one-shot HSE06 on r²SCAN+rVV10 orbitals and geometries run on isolated slab with 6 metal-atom layers built from bulk ferroelectric Pca21 ZrO2 in the (101) orientation, polar c axis, 37 Å² surface cell with 3 H2O adsorbed per face and 1 H⁺ moved from the P+ face to the P− face (remark: not checked against measurements; the bare film is only metastable; sensitive to the arrangement of H) finished: ionization energy shift with respect to the bare film (referenced to the bulk band edge, average of both faces) = -0.95 eV
r²SCAN+rVV10 run on freestanding Hf0.5Zr0.5O2 membrane with (100) faces and 6 cation layers, derived from the antipolar orthorhombic Pbca polymorph, Miller indices referred to a 10.0 × 5.2 × 5.1 Å cell, alternating Hf and Zr planes, 4 H2O adsorbed per 27 Å² cell on each surface (remark: not checked against measurements; the bare film is only metastable; some molecules are loosely bound and turn easily; sensitive to the arrangement of H) finished: ionization energy shift with respect to the bare film (referenced to the bulk band edge, average of both faces) = 0.10 eV
one-shot HSE06 on r²SCAN+rVV10 orbitals and geometries run on isolated slab with 8 metal-atom layers built from bulk ferroelectric Pca21 HfO2 in the (011) orientation, polar c axis, 37 Å² surface cell with 4 H2O adsorbed per face and 1 H⁺ moved from the P+ face to the P− face (remark: not checked against measurements; the bare film is only metastable; some molecules are loosely bound and turn easily; sensitive to the arrangement of H) finished: ionization energy shift with respect to the bare film (referenced to the bulk band edge, average of both faces) = 0.35 eV
one-shot HSE06 on r²SCAN+rVV10 orbitals and geometries run on free-standing 8-cation-layer (11-20) slab of hexagonal P-3m1 La2O3, reference cell for hkl: 3.9 × 3.9 × 6.1 Å, adsorbate loading per face: 4 H2O per 41 Å² (remark: not checked against measurements; some molecules are loosely bound and turn easily; sensitive to the arrangement of H) finished: ionization energy shift with respect to the bare film (referenced to the bulk band edge, average of both faces) = 1.16 eV